DFT results

When a film with its surfaces parallel to the (010) planes of Pd2S2Y7 (about 15 Å thick (on the ordered crystal's own axes)) is calculated with DFT-r2SCAN, the work function is 3.71 eV.

When the (110) surface of RuNi4Al5 in P4/mmm (8.2 Å film) is calculated with DFT-HSE06, the density of states within about 0.2 eV of the Fermi level is 0.425 states/eV per atom.

When FeO6YZn in P312 is calculated with r2SCAN-L (remark: doubtful: it includes the strain energy of another functional's geometry), the formation energy is -1.66 eV per atom.

When Al3AuY4(110) in P4/mmm (10.1 Å film) is calculated with DFT-HSE06 (remark: doubtful: it includes the strain energy of another functional's geometry), the surface energy is 1.11 J/m².

When CoNi3Pt3(11-20) in R3m (4.0 Å film) is calculated with DFT-r2SCAN (remark: doubtful: it includes the strain energy of another functional's geometry), the surface energy is 2.13 J/m².

We ran PBEsol+DMFT on the (100) surface of LaTiPt2Zn in I-4m2 (4.0 Å film) and found that its largest lasting moment of a d shell in the paramagnet is 0.568 μB, its largest instantaneous moment of a d shell is 1.686 μB and its mass enhancement of the quasiparticles is 1.340.

We ran DFT-r2SCAN on GeLaTa in P4/nmm and found that its lattice constant a is 4.079 Å and its lattice constant c is 8.447 Å.

When OPb2Ti6(10-10) in P-3m1 (20.6 Å film) is calculated with MACE-MPA-0 (machine-learned potential), the surface energy is 1.17 J/m².

When the point defect Pt_Co in CoIrLa in Imma (25% Pt) is calculated with DFT-PBEsol, the density of states within about 0.4 eV of the Fermi level is 0.968 states/eV per atom.

When C6Nb2Ta3V(010) in C2/m (9.3 Å film) is calculated with DFT-r2SCAN, the work function is 3.72 eV.

When a sheet of SbAsO3 in P21/c (1 layer) is calculated with HISS, the ionization energy is 7.04 eV.

We ran r2SCAN+D3(BJ)-ATM on the neutral point defect Ga_Sc in AuGaSc in P6_3/mmc (36-atom cell) and found that its density of states within about 0.4 eV of the Fermi level is 0.476 states/eV per atom.

When Ag substituting for Au in CsAuTe2Se in C2/c (1 in 6) is calculated with TM, the calculated widest gap near the Fermi level is 0.838 eV and the calculated gap between filled and empty levels is 0.838 eV.

We ran DFT-r2SCAN on the point defect Al_Co (site 6 of 7) in Co7Ni5Pd2 in P3m1 (4.76% Al) and found that its density of states within about 0.4 eV of the Fermi level is 1.016 states/eV per atom, its spin polarisation near the Fermi level is -69.90 %, its net spin moment of the cell is 46.81 μB and its largest spin moment on one atom is 1.862 μB.

We ran SevenNet-l3i5 (machine-learned potential) on the point defect C_N in B3CaN6Sr4 in Im-3m (1 in 12) and found that its substitution energy is 2.16 eV.

When Ga6SSe3Te2 in Cm is calculated with HSE06+D3(BJ), the calculated band gap is 2.04 eV.